Simulation summary

CF$_{4}$ on the (100) surface of iridium by rev-vdW-DF2 → longest F-C bond length within the adsorbate 1.34 Å